First-principles data

According to DFT-r2SCAN, hexagonal Nb3AlC2 [No. 194] has an electrons per atom (filled shells, Nb 4d) of 4.1, a band centre from the Fermi level (filled shells, Nb 4d) of -3.58 eV, an electrons per atom (filled shells, Al 3p) of 2.1, a band centre from the Fermi level (filled shells, Al 3p) of -3.06 eV, an electrons per atom (filled shells, C 2p) of 3.2 and a band centre from the Fermi level (filled shells, C 2p) of -4.61 eV.

At the DFT-r2SCAN level, tetragonal Ti4NbPd3 [No. 123] shows an electrons per atom (filled shells, Ti 3d) of 2.8, a band centre from the Fermi level (filled shells, Ti 3d) of -1.75 eV, an electrons per atom (filled shells, Nb 4d) of 4.5, a band centre from the Fermi level (filled shells, Nb 4d) of -1.47 eV, an electrons per atom (filled shells, Pd 4d) of 9.2 and a band centre from the Fermi level (filled shells, Pd 4d) of -3.99 eV.

According to r2SCAN+rVV10, cotunnite (plumbous chloride) [No. 62] has an electrons per atom (filled shells, Pb 6s) of 2.0, a band centre from the valence band top (filled shells, Pb 6s) of -5.91 eV, an electrons per atom (filled shells, Pb 6p) of 1.2, an electrons per atom (filled shells, Cl 3p) of 5.5 and a band centre from the valence band top (filled shells, Cl 3p) of -1.70 eV.

According to DFT-r2SCAN, orthorhombic CaAu [No. 62] has an electrons per atom (filled shells, Au 5d) of 9.8 and a band centre from the Fermi level (filled shells, Au 5d) of -4.80 eV.

At the DFT-r2SCAN level, La2Pd3Ge4Si [P-4m2] shows an electrons per atom (filled shells, Ge 4s) of 1.4, a band centre from the Fermi level (filled shells, Ge 4s) of -8.81 eV, an electrons per atom (filled shells, Ge 4p) of 2.7, a band centre from the Fermi level (filled shells, Ge 4p) of -3.38 eV, an electrons per atom (filled shells, Si 3p) of 2.6 and a band centre from the Fermi level (filled shells, Si 3p) of -4.23 eV.

According to DFT-r2SCAN, monoclinic AcBeZrN3 [No. 11] has an electrons per atom (filled shells, N 2p) of 4.1 and a band centre from the valence band top (filled shells, N 2p) of -2.18 eV.

According to r2SCAN+rVV10, monoclinic C14H8N6Ni2 [No. 15] has an electrons per atom (filled shells, Ni 3d) of 8.4, a band centre from the valence band top (filled shells, Ni 3d) of -1.47 eV, an electrons per atom (filled shells, C 2p) of 2.7, a band centre from the valence band top (filled shells, C 2p) of -4.73 eV, an electrons per atom (filled shells, N 2p) of 3.7 and a band centre from the valence band top (filled shells, N 2p) of -3.88 eV.

According to r2SCAN+rVV10, monoclinic C6H12Cl2MnN4O2 [No. 14] has an electrons per atom (filled shells, Mn 3d) of 5.2, a band centre from the valence band top (filled shells, Mn 3d) of -2.05 eV, an electrons per atom (filled shells, C 2p) of 2.7, a band centre from the valence band top (filled shells, C 2p) of -6.24 eV, an electrons per atom (filled shells, O 2p) of 5.0 and a band centre from the valence band top (filled shells, O 2p) of -6.13 eV.